Calculated properties

crystal & system & theory & remark & thermochemical onset at 0 K [eV] \\
\hline
gas-phase ion-pair formation e⁻ + Rh(CNMe) → Rh⁺ + CNMe⁻ (as loosely held pieces) + e⁻ & CNMe: methyl isocyanide & CCSD(T)//ωB97X-D3(BJ) & not checked against measurements; some of this molecule's thresholds have a large triples correction; an atom's spin-orbit lowering may be too small & 9.74 \\
the gas-phase dissociative ionization e⁻ + Nb(vinyl)Cl4 → Nb(vinyl)Cl3⁺ (rearranged) + Cl + 2 e⁻ & - & PBE0-D3(BJ)//ωB97X-D3(BJ) & not checked against measurements & 10.40 \\
gas-phase ion-pair formation e⁻ + ZnEt(nBu) → Zn(nBu)⁺ + C2H5⁻ + e⁻ & - & B2GP-PLYP-D3(BJ)//ωB97X-D3(BJ) & not checked against measurements & 9.86 \\
dissociative (e,2e) reaction of gas-phase SiF3(NiPr2) leading to neutral SiF2(NiPr2) and the F⁺ ion & - & B2GP-PLYP-D3(BJ)//ωB97X-D3(BJ) & not checked against measurements & 24.32 \\